Compound; Symmetry; Case; Method; Remark; Result
TiNb3S6; P6322; -; DFT (r2SCAN); -; V/N 18.2 A^3/atom
Co₂As₂O₇; C2, No. 5; -; r2SCAN+U; the crystal is unstable; reaction energy for O₂ evolution 2.62 eV per molecule
LiFe₂Ni₃Sb₃; Imm2, No. 44; double counting: fixed, bands: r2scan, kelvin: 600; r2SCAN+DMFT at 600 K with a fixed double counting, paramagnetic; -; "charge gap of the paramagnetic DMFT solution 0.0 eV; largest long-lived local moment along one axis in paramagnetic DMFT 2.58 μ_B; largest equal-time local moment along one axis in DMFT 2.80 μ_B"
LaFeGe; P-6m2, No. 187; -; DFT (r2SCAN); -; V/N 23.0 A^3/atom